α-In2Se3 monolayer (octahedral indium down)/copper(100) interface by r2SCAN+rVV10 with HSE06 band edges (remark: the sheet didn't stay whole; this method failed a lab check: a barrier's change between two contacts, against spectra) -> n-type Schottky barrier -0.456 eV, p-type Schottky barrier 1.99 eV
germanium(110)/Zr3Si2 interface by r2SCAN with HSE06 band edges -> n-type Schottky barrier 0.575 eV, p-type Schottky barrier 0.0777 eV
strontium selenide (100)/RbTbSe2(10-14) heterojunction by r2SCAN+rVV10 with HSE06 band edges (remark: 4f levels left out) -> valence band lineup (film measured from the substrate) -0.249 eV, conduction band lineup (film measured from the substrate) 0.153 eV
Cd2SeTe(001)/yttrium interface by r2SCAN with HSE06 band edges (remark: this method failed a lab check: a barrier's change between two contacts on one III–V crystal; this method failed a lab check: a barrier's change between two nitrides or other such compounds on Si or Ge) -> n-type Schottky barrier -0.330 eV, p-type Schottky barrier 1.43 eV
GaAsSb (37.5% Sb)/In0.5Ga0.5As0.875Sb0.125 heterojunction on In0.5Al0.5As(001) by HSE06 + SOC -> conduction band lineup (second layer measured from the first layer) -0.361 eV, valence band lineup (first layer measured from the second layer) 0.166 eV, calculated band gap Eg of the first layer 0.656 eV, calculated band gap Eg of the second layer 0.461 eV
zinc selenide (001)/osmium interface by r2SCAN -> interfacial energy per unit area (γ_int) 2.36 J/m²
germanium selenide monolayer/AuIn2(111) interface by r2SCAN+rVV10 with HSE06 band edges (remark: this method failed a lab check: a barrier's change between two contacts, against spectra) -> n-type Schottky barrier 0.764 eV, p-type Schottky barrier 1.11 eV
trigonal germanium dioxide (10-11) covered by copper(110) by r2SCAN+rVV10 -> minimum atom–atom distance between film and substrate 2.02 Å, interfacial dipole energy -0.868 eV
Os3Ti on amorphous HfO2 by r2SCAN (remark: a learned potential made the glass) -> Φm of the separated electrode 4.00 eV, rigid work of separation 2.97 J/m²
magnesium oxide (100)/hexagonal silicon nitride (10-10) heterojunction by r2SCAN+rVV10 with HSE06 band edges -> valence band lineup (film measured from the substrate) -2.07 eV, conduction band lineup (film measured from the substrate) -1.16 eV
tin dioxide (100) covered by HfRu(110) by r2SCAN+rVV10 -> minimum atom–atom distance between film and substrate 2.06 Å, interfacial dipole energy -1.46 eV
Pm-3m Ti3AlN(110) on R-3m BaGeF6(01-12) by r2SCAN+rVV10 (remark: this method failed a lab check: work of separation) -> interfacial work of separation 2.17 J/m²